Simulation summary

When a C-for-Cu substitution (C_Cu) in cuprite (copper(I) oxide) (for atomic reservoirs at Δμ(C) = 0 eV and Δμ(Cu) = 0 eV, zero being the pure element) is calculated with r²SCAN with HSE06 band edges + a hydrogenic model with r²SCAN's band mass (remark: not checked against measurements), the formation energy E_f of the defect with charge 0 for a Fermi level at the top of the valence band is 4.56 eV.